Computed values

According to N12, the (100) surface of MgY4In3 (I4/mmm) (7.9 Å film) has a work function Φ of 3.41 eV.
According to GGA-PBEsol, a (110)-oriented cubic CoRuSc<sub>2</sub> surface (Fm-3m) (8.8 Å film) has a work function Φ of 4.03 eV.
According to r2SCAN+rVV10, a (110)-oriented orthorhombic AsCoMg surface (Pnma) (10.1 Å film) (remark: doubtful) has a work function Φ of 4.02 eV.
According to r²SCAN, a film, in (10-10) orientation, of Au<sub>2</sub>CaMg (about 9 Å thick (on the ordered crystal's own axes), with Cu for the outermost Au) has a work function Φ of 3.11 eV.
According to PBEsol+D3, a (100)-oriented tetragonal Al<sub>2</sub>AsBP<sub>2</sub> surface (I-4m2) (5.5 Å film) (remark: doubtful) has a work function Φ of 5.12 eV.
At the r²SCAN level, the (110) surface of NiCuTe (F-43m) (4.1 Å film) shows a work function Φ of 4.74 eV.
According to LDA, a (001)-oriented tetragonal NpS<sub>2</sub> surface (P4/nmm) (22.4 Å film) has a work function Φ of 4.69 eV.
According to vdW-DF3-opt2, a (110)-oriented tetragonal In<sub>3</sub>PtY<sub>4</sub> surface (P4/mmm) (12.5 Å film) has a work function Φ of 3.71 eV.
At the r²SCAN level, a (100)-oriented tetragonal LaPd<sub>4</sub>Sn<sub>2</sub> surface (P4<sub>2</sub>/mnm) (8.0 Å film) shows a work function Φ of 3.85 eV.
According to GGA-PBEsol, a (101)-oriented tetragonal LuPb<sub>2</sub> surface (I4/mmm) (3.6 Å film) has a work function Φ of 4.03 eV.
According to r2SCAN+rVV10, a (001)-oriented tetragonal NSc<sub>2</sub>Sn<sub>2</sub>Ti<sub>2</sub> surface (I4/mmm) (7.4 Å film) has a work function Φ of 3.70 eV.
According to HSEsol, a film, in (001) orientation, of LaRuSn (about 10 Å thick (on the ordered crystal's own axes), with Lu for the outermost La) has a work function Φ of 3.34 eV.
According to HSE12s, a (110)-oriented cubic Co<sub>2</sub>GaGe surface (Fm-3m) (4.0 Å film) (remark: doubtful: the cells may be in different spin or electronic states, so their differences needn't come from the stated change) has a work function Φ of 4.34 eV.
At the GGA-PBEsol level, a (100)-oriented tetragonal N<sub>3</sub>Ti<sub>4</sub> surface (I4/mmm) (8.4 Å film) shows a work function Φ of 3.05 eV.
At the optB86b-vdW level, a (110)-oriented tetragonal Co<sub>2</sub>GeZn surface (P4/mmm) (4.0 Å film) shows a work function Φ of 4.78 eV.
At the GGA-PBEsol level, a (110)-oriented tetragonal Al<sub>2</sub>CuNi surface (P4/mmm) (4.1 Å film) shows a work function Φ of 4.79 eV.
According to HSE, a (100)-oriented monoclinic MoTa<sub>2</sub> surface (C2/m) (12.0 Å film) has a work function Φ of 3.92 eV.
According to r2SCAN+SOC, the (110) surface of Sc5RuPd4 (P4/mmm) (9.1 Å film) has a work function Φ of 3.77 eV.
According to HSE03, a (010)-oriented orthorhombic CoPt<sub>5</sub> surface (Cmmm) (11.6 Å film) has a work function Φ of 5.43 eV.
According to HSE12, a (10-10)-oriented trigonal Au<sub>6</sub>Bi<sub>2</sub>Ge surface (P-3m1) (10.1 Å film) has a work function Φ of 4.60 eV.
According to r²SCAN, a (100)-oriented tetragonal Ge<sub>2</sub>Pd<sub>2</sub>Y surface (I4/mmm) (4.2 Å film) has a work function Φ of 4.52 eV.
According to r²SCAN, a (001)-oriented tetragonal CaCs<sub>4</sub>F<sub>5</sub> surface (I4/m) (4.5 Å film) has a work function Φ of 1.74 eV.
At the r2SCAN+SOC level, a (110)-oriented tetragonal CaLaS<sub>2</sub> surface (P4/mmm) (14.3 Å film) shows a work function Φ of 1.93 eV.
As measured, B2Nb3 (P4/mbm) has a work function of 3.3 eV (thermionic emission). At the GGA-PBEsol level, a (101)-oriented tetragonal B<sub>2</sub>Nb<sub>3</sub> surface (P4/mbm) (7.2 Å film) shows a work function Φ of 3.79 eV.